Simulation summary

Formula & Symmetry & System & Functional & Remark & Result \\
\hline
C2H2 adsorbed on α-quartz SiO2(0001) with 9.7 geminal silanols per nm² & - & coverage 0.70 per nm², intact & RPBE-D3//r2SCAN+rVV10 & the same calculation in r2SCAN+rVV10 missed its lab check & adsorption energy (negative if bound) -0.21 eV \\
gaseous GeMe3(SMe) & - & - & PBE0-D3(BJ) & - & Ge-C distance (centre to ligand) 1.944 Å; Ge-S distance (centre to ligand) 2.230 Å; intrinsic atomic orbital charge on the central Ge 0.95 e; Bader charge on the central Ge 1.58 e \\
ScCo2Si2 & I4/mmm & - & RPBE & not checked against measurements & squared Drude plasma energy (along a) 10.6 eV²; squared Drude plasma energy (along c) 22.2 eV² \\
Si$_{32}$P$_4$O$_{74}$ model of phosphosilicate glass with one phosphorus atom per eight silicon atoms & - & reaction Si-O + H2O → Si-OH + H-O of one molecule with one Si-O bond, single reaction site chosen for low E$_{product}$, 1.65 Å bond, first shell of attacked Si: 4 O, of leaving O: 1 P and 1 Si, θ(Si–O–P) = 130° & rev-vdW-DF2 on r2SCAN+rVV10 geometries & the same calculation in r2SCAN+rVV10 missed its lab check on reaction energies; the glass is a bond-switching model & reaction energy (from the free gas and the empty glass, negative if favourable) -0.67 eV \\
O on Se's site beside O on Se's site in the same plane in free-standing monolayer 2H-WSe2 & - & - & dielectric-dependent range-separated hybrid r2SCAN & - & most stable charge with Fermi level in mid gap 0.00 e; only stable charge 0.00 e \\
gas-phase dissociative ionization e⁻ + GeCl(OEt) → Ge(OEt)⁺ + Cl + 2 e⁻ & - & - & PBE0-D3(BJ)//ωB97X-D3(BJ) & not checked against measurements & thermochemical threshold energy at 0 K 10.72 eV \\
amorphous Si3N4 with 4.3 NH2 and 4.3 NH per nm² & - & Si2H6 adsorbed, 1.16 nm² cell & transition-state theory on HSE06-D3(BJ)//r2SCAN+rVV10 & not checked against measurements; one patch of a glass that a learned potential made; the slab has a lower form & Arrhenius activation energy of molecular desorption (250 °C) 0.54 eV; log10 of the rate constant of molecular desorption in s⁻¹ (150 °C) 9.4; log10 of the rate constant of molecular desorption in s⁻¹ (250 °C) 10.7; log10 of the rate constant of molecular desorption in s⁻¹ (350 °C) 11.5; log10 of the rate constant of molecular desorption in s⁻¹ (450 °C) 12.1 \\
amorphous HfO2 with 6.7 OH per nm² & - & reaction C5H13O2Si* + H2O → C5H14O3Si + H* at a full inhibitor layer of trimethoxy(propyl)silane (bound by Si(nPr)(OMe)3 + H* → SiC5H13O2* + CH4O; 2.5 per nm²), 1.19 nm² cell & optB88-vdW//r2SCAN+rVV10 & r2SCAN+rVV10 missed its lab check on layers' densities and losses; a higher saddle may lie on the way; one patch of a glass that a learned potential made & activation barrier (from the adsorbed state) 1.50 eV; transition-state energy (relative to the separated reactants) 0.87 eV \\
ZnO (P63mc) with Mg on 1.39% of the Zn sites (5.9×10²⁰ cm⁻³) & - & periodic array of neutral dopants, at the undoped r2SCAN lattice, no spin-orbit coupling & TASK on r2SCAN geometries & not checked against measurements & shift of the valence band edge on doping (aligned at the host's cores) -0.013 eV; spectral weight kept by the valence band edge 99 %; share of the valence band edge on Mg 0.0 %; shift of the conduction band edge on doping (aligned at the host's cores) 0.028 eV; spectral weight kept by the conduction band edge 100 %; share of the conduction band edge on Mg 0.2 % \\
(2×1)-reconstructed Si(100) surface with each dimer atom capped by a single Cl & - & etch step (*Si)2(*SiCl)SiCl → the surface without it + SiCl2(g) (SiCl2 leaving, with its neighbour's Cl; biaxially strained by -2%), 1.14 nm² slab model & RPBE//r2SCAN+rVV10 & r2SCAN+rVV10 missed its lab check on barriers; for the first to leave a perfect terrace; the product is barely a minimum & reverse barrier (from the adsorbed products) 0.04 eV \\
Br-loss channel forming IrO$_2$⁻ in DEA to gaseous IrO$_2$Br & - & - & B2GP-PLYP-D3(BJ)//ωB97X-D3(BJ) & not checked against measurements & thermochemical threshold energy at 0 K -0.29 eV \\
oxidative addition reaction PtCl2(CO)2 + SiH4 → PtH(SiH3)Cl2(CO)2 in the gas phase & - & - & r2SCAN-D4//ωB97X-D3(BJ) & the same calculation in ωB97M-V missed its lab check on activation energies & activation enthalpy at 298 K (from separated reactants, singlet path) 95.1 kJ/mol \\